Sr3B6O11F2 (space group P21), Si on B's site, site 2a at 0.1 0.86 0.94 by r²SCAN with HSE06 band edges → (+/-) defect level above the top of the valence band 5.08 eV, (+/-) defect level below the bottom of the conduction band 2.16 eV
β-boron oxide (space group Cmc21), V_O, Wyckoff position 4a (0, 0.25, 0.93) by HSE (remark: further charges may be stable) → (2+/0) defect level above the top of the valence band 3.68 eV, (2+/0) defect level below the bottom of the conduction band 6.96 eV, (0/-) defect level above the top of the valence band 7.08 eV, (0/-) defect level below the bottom of the conduction band 3.55 eV, (-/2-) defect level above the top of the valence band 7.31 eV, (-/2-) defect level below the bottom of the conduction band 3.33 eV